GGA-PBEsol run on YScO₃ (space group Pmn2₁) finished: E_form = -3.51 eV per atom
r2SCAN+rVV10 run on Y₅S₇ (space group C2/m), Sᵢ (q = 0), 36-atom cell, S-rich finished: energy of formation = -0.81 eV
LDA+SOC run on VO (space group P4/nmm), (001) surface, 13.4 Å film (remark: doubtful: it includes the strain energy of another functional's geometry) finished: surface energy per unit area = 1.09 J/m^2
HSE run on La₂YGaN (space group P4/mmm), Yᵢ (q = 0), 30-atom cell finished: near-Fermi-level density of states (DOS, window half-width ≈ 0.4 eV) = 0.409 states/eV per atom
GGA-PBEsol run on NdP₅ (space group P2₁/m), (001) face, 5.2 Å film finished: average nearest-neighbor distance = 2.307 Å, film thickness t from the outermost nuclear positions = 4.817 Å, closest atom–atom distance = 2.210 Å
GGA-PBEsol run on YHf₄Ru₅ (space group P4/mmm), (110) face, 9.1 Å film finished: electron work function = 4.27 eV
r²SCAN run on Al₅B₂N₇ (space group R3m), C_N (site 5 of 7), 3.57% C finished: cell length a = 2.966 Å, unit-cell parameter c = 50.83 Å, mean shortest interatomic distance from the doping site = 1.519 Å, relative variation of the volume per atom = 0.679 %
HSE run on HfTaC₂ (space group P4/nmm) (remark: doubtful: it includes the strain energy of another functional's geometry) finished: E_form = -0.91 eV per atom
GGA-PBEsol run on ScSi₂TaO₈ (space group I-4m2) finished: V/N = 10.4 Å³ per atom
DFT-LDA run on Sr₂Ag₃GaAl₄ (space group P-4m2), Gaᵢ (q = 0), 30-atom cell finished: near-Fermi-level density of states (DOS, window half-width ≈ 0.4 eV) = 0.412 states/eV per atom
r²SCAN run on Pb4Se3Te (space group I4/mmm), neutral Se vacancy (site 2 of 2), 32-atom cell finished: mean outward relaxation of the nearest neighbours around the defect = -0.040 Å, largest displacement of a host atom = 0.120 Å
GGA-PBEsol run on MnFe₂CoNi₂ (space group P4mm), (110) face, 3.5 Å film finished: average nearest-neighbor distance = 2.400 Å, film thickness t from the outermost nuclear positions = 2.082 Å, closest atom–atom distance = 2.352 Å
r²SCAN run on Ca₂Ir₂Ga (space group Immm) finished: V/N = 20.5 Å³ per atom
r²SCAN run on Fe₆Ga₄Si₅Ge₃ (space group Amm2) finished: E_form = -0.02 eV per atom
r2SCAN+D3(BJ)-ATM run on K₂PtSb₂ (space group Cmcm), (100) face, 13.8 Å film finished: surface energy per unit area = 0.30 J/m^2
r²SCAN run on LaPd2Ga (space group R-3m), (11-20) surface, 6.6 Å film finished: surface energy per unit area = 1.17 J/m^2
PBEsol+DMFT run on Fe₃Si (space group Fm-3m), Ni_Si, 1 in 8 finished: largest long-lived d-shell local moment in the paramagnetic state = 2.334 Bohr magnetons, largest instantaneous d-electron local moment = 2.608 Bohr magnetons
SevenNet-0 (machine-learned potential) run on NaTi2TaO6 (space group R-3) finished: bulk modulus = 90 GPa
r2SCAN+SOC run on Pt₂CuGa (space group I4/mmm) finished: near-Fermi-level density of states (DOS, window half-width ≈ 0.4 eV) = 0.258 states/eV per atom
r2SCAN+SOC run on CaYCu₂Ge₂ (space group P-3m1), (11-20) face, 8.4 Å film finished: near-Fermi-level density of states (DOS, window half-width ≈ 0.2 eV) = 0.493 states/eV per atom
GGA-PBEsol run on calcite-type FeBO₃ (space group R-3c) finished: calculated largest E_g near the Fermi energy = 0.683 eV, calculated ε(lowest unoccupied) − ε(highest occupied) = 0.683 eV
r2SCAN+rVV10 run on Co₂ZrGe₂ (space group I4/mmm), (100) face, 3.8 Å film finished: electron work function = 4.51 eV
mBEEF run on RhNiCu4 (space group P4/mmm), (110) surface, 3.6 Å film (remark: doubtful: it includes the strain energy of another functional's geometry) finished: surface energy per unit area = 1.66 J/m^2
GGA-PBEsol run on Co₂Pt₂NiAl, (110) surface slab, about 8 Å thick, with B for the outermost Al finished: electron work function = 5.15 eV
r²SCAN run on Ba₃Ni₂RuIr₃As₆ (space group F222) finished: density = 8.691 g/cm³, average nearest-neighbor distance = 2.608 Å, cell length a = 5.813 Å, unit-cell edge length b = 12.82 Å, unit-cell parameter c = 16.98 Å, mean bond length at the Ru site for 4-fold coordination = 2.437 Å
r2SCAN+rVV10 run on Rh₄NiZnIn₂ (space group P4/mmm), In_Zn (q = 0), 32-atom cell, from the pure elements finished: energy of formation = -0.05 eV
WC run on GdH₃ (space group P-3c1) (remark: doubtful) finished: DOS spin polarization near E_F = 0.74 %
r²SCAN run on Ba₃LaAg₄ (space group P4/mmm), (110) face, 8.3 Å film finished: near-Fermi-level density of states (DOS, window half-width ≈ 0.2 eV) = 0.972 states/eV per atom
mBEEF run on Zr₃S (space group I-4), (110) face, 15.2 Å film finished: calculated electronic band gap = 0.00 eV
DFT-LDA run on ordered Zr₀.₅Ti₀.₅Te₂ (space group P2/m), Li_Ti, 1 in 4 finished: near-Fermi-level density of states (DOS, window half-width ≈ 0.4 eV) = 0.444 states/eV per atom
GGA-PBEsol run on LaZn3Si (space group I4mm), neutral Zn vacancy (4-fold site), 25-atom cell, from the pure elements finished: energy of formation = 1.47 eV
r2SCAN+rVV10 run on WPt9In2 (space group P4/mmm), Co substituting for Pt (site 3 of 4), 1 in 18 finished: near-Fermi-level density of states (DOS, window half-width ≈ 0.4 eV) = 0.484 states/eV per atom, DOS spin polarization near E_F = -13.57 %, maximum atom-resolved spin moment = 1.978 Bohr magnetons